Computed values

Q: What does HSE give for the La_Zr–Ti_Zr pair in m-zirconium(IV) oxide (charge -2, spin 1/2, about C1 symmetry, nucleus: La with 7 O at 2.27 to 2.48 Å, part of the defect, 3.8 Å from the atom with the most spin) (remark: hardly checked against measurements for such a metal; the isotropic part lacks core polarization)?
A: The ¹³⁹La A-tensor principal component (smallest in magnitude) is 4.96 MHz, the principal ¹³⁹La hyperfine coupling of second-largest magnitude is 5.30 MHz and the largest-magnitude principal value of the HFC tensor A(¹³⁹La) is 6.72 MHz.

Task: estimate the HSE result for the La_Hf–Y_Hf pair in monoclinic hafnium(IV) oxide in P2_1/c (charge -1, spin 1/2, about C1 symmetry, nucleus: La with 7 O at 2.24 to 2.44 Å, part of the defect, 2.3 Å from the atom with the most spin) (remark: this charge is never the stable one; the isotropic part lacks core polarization).
Answer: ¹³⁹La A-tensor principal component (smallest in magnitude) 119 MHz, principal ¹³⁹La hyperfine coupling of second-largest magnitude 120 MHz and largest-magnitude principal value of the HFC tensor A(¹³⁹La) 280 MHz

Task: estimate the HSE result for the F_O–Ge_La pair in hexagonal lanthanum sesquioxide (charge -1, spin 1/2, on the O site with 4 La at a mean 2.39 Å, about C1 symmetry, nucleus: La with 7 O at 2.35 to 2.81 Å, 3.9 Å from the atom with the most spin) (remark: this charge is never the stable one; the isotropic part lacks core polarization).
Answer: ¹³⁹La A-tensor principal component (smallest in magnitude) 13.7 MHz, principal ¹³⁹La hyperfine coupling of second-largest magnitude 14.1 MHz and largest-magnitude principal value of the HFC tensor A(¹³⁹La) 19.6 MHz